[r2SCAN meta-GGA] tetragonal Y4Co2Ni6SiGe7 [I-42m, tetragonal]: density of states within about 0.4 eV of the Fermi energy = 0.442 states/eV per atom, degree of spin polarisation around EF = 0.10 %, maximum site-projected spin moment = 1.167 μB, mixing energy relative to Y2CoNi3Ge4 and Y2CoNi3Si4 in the P-4m2 structure = 0.556 meV per atom
[HSE06 hybrid DFT] monoclinic intermetallic Fe2Pt4Ni3 [C2/m, monoclinic], neutral Ni vacancy (next to 4 Fe and 8 Pt), periodic cell with 36 atoms: density of states within about 0.4 eV of the Fermi energy = 0.331 states/eV per atom, degree of spin polarisation around EF = -37.08 %, net spin magnetization integrated over the cell = 43.68 μB, maximum site-projected spin moment = 3.667 μB
[GGA-PBEsol] cubic neptunium monotelluride (NpTe) [Pm-3m, cubic], Br substitutional on Te, 1-in-16 replacement: density of states within about 0.4 eV of the Fermi energy = 2.921 states/eV per atom, degree of spin polarisation around EF = 88.50 %, net spin magnetization integrated over the cell = 77.25 μB, maximum site-projected spin moment = 4.125 μB
[r2SCAN meta-GGA] hexagonal intermetallic Zr5AlSn3 [P63/mcm, hexagonal]: density of states within about 0.4 eV of the Fermi energy = 0.618 states/eV per atom
[HSE06 hybrid DFT] Cu3PS4 [P-43m], neutral P-on-Cu antisite, 32-atom cell: density of states within about 0.4 eV of the Fermi energy = 0.011 states/eV per atom
[r2SCAN meta-GGA] trigonal SnGeSi4 [P3m1, trigonal], In substitutional on Ge (next to 1 Ge and 3 Si), 1-in-6 replacement: density of states within about 0.4 eV of the Fermi energy = 0.085 states/eV per atom
[AM05] cubic magnesium indium oxide MgIn5O8 [F-43m, cubic]: density of states within about 0.4 eV of the Fermi energy = 0.078 states/eV per atom
[HISS] cubic titanium iridium boride Ti2Ir6B [Fm-3m, cubic]: density of states within about 0.4 eV of the Fermi energy = 0.255 states/eV per atom
[DFT-LDA] trigonal intermetallic Ca2MgCu2 [P-3m1, trigonal], neutral N interstitial, periodic cell with 30 atoms: density of states within about 0.4 eV of the Fermi energy = 0.591 states/eV per atom
[OFR2] L12 PtNi3 [Pm-3m], Mg substituting for Pt, 1 in 8: density of states within about 0.4 eV of the Fermi energy = 1.325 states/eV per atom, net spin magnetization integrated over the cell = 18.23 μB, maximum site-projected spin moment = 0.688 μB
[r2SCAN+D3(BJ)-ATM] trigonal intermetallic Nb3V8Mo [P3m1, trigonal], Ta substitutional on Nb (next to 4 Nb and 12 V), 1-in-9 replacement: density of states within about 0.4 eV of the Fermi energy = 0.811 states/eV per atom
[r2SCAN meta-GGA] orthorhombic intermetallic RuCo2Rh6 [Immm, orthorhombic]: density of states within about 0.4 eV of the Fermi energy = 1.304 states/eV per atom, degree of spin polarisation around EF = 6.74 %, maximum site-projected spin moment = 1.870 μB
[r2SCAN meta-GGA] NbVCo2 [P4/mmm], Zn substituting for Co, 1 in 16 (remark: doubtful): density of states within about 0.4 eV of the Fermi energy = 0.721 states/eV per atom, degree of spin polarisation around EF = 24.94 %, net spin magnetization integrated over the cell = 17 μB, maximum site-projected spin moment = 1.637 μB
[WC] triclinic intermetallic Zn2Ga2Al3 [P-1, triclinic]: density of states within about 0.4 eV of the Fermi energy = 0.369 states/eV per atom
[MS-B86bl] TiNbRu2 [P4/mmm], neutral Ti-on-Nb antisite, 32-atom cell: density of states within about 0.4 eV of the Fermi energy = 0.678 states/eV per atom
[HSEsol] monoclinic Sc4PAsBi2 [P2/m, monoclinic]: density of states within about 0.4 eV of the Fermi energy = 0.201 states/eV per atom
[vdW-DF2] monoclinic Sr3Zn6Al3Si2Ge [C2, monoclinic]: density of states within about 0.4 eV of the Fermi energy = 0.235 states/eV per atom
[r2SCAN+D3(BJ)-ATM] hexagonal Sc3GeN2 [P63/mmc, hexagonal], As substitutional on N, 1-in-12 replacement: density of states within about 0.4 eV of the Fermi energy = 0.203 states/eV per atom
[DFT-LDA] tetragonal Si4CGe3 [P-4m2, tetragonal], neutral C vacancy, periodic cell with 64 atoms: density of states within about 0.4 eV of the Fermi energy = 0.150 states/eV per atom
[r2SCAN meta-GGA] cubic intermetallic ScRuNiZn [F-43m, cubic]: density of states within about 0.4 eV of the Fermi energy = 0.638 states/eV per atom
[HSE06 hybrid DFT] La2Ir4CuAs3 [P-4m2], neutral As interstitial, 30-atom cell: density of states within about 0.4 eV of the Fermi energy = 0.337 states/eV per atom
[HSE06 hybrid DFT] La2RhZn3 [Pmm2], Pd substituting for Rh, 1 in 4: density of states within about 0.4 eV of the Fermi energy = 0.617 states/eV per atom
[GGA-PBEsol] monoclinic lithium ytterbium tungsten oxide LiYbW2O8 [P2/c, monoclinic], Br substitutional on O (site 1 of 4), 1-in-32 replacement (remark: doubtful): density of states within about 0.4 eV of the Fermi energy = 1.541 states/eV per atom
[HSE06+D3(BJ)] monoclinic zirconium titanium vanadium sulfide Zr2TiVS8 [P2/m, monoclinic], Se substitutional on S (site 4 of 4), 1-in-16 replacement: density of states within about 0.4 eV of the Fermi energy = 0.021 states/eV per atom, degree of spin polarisation around EF = 55.42 %, net spin magnetization integrated over the cell = 2 μB, maximum site-projected spin moment = 1.759 μB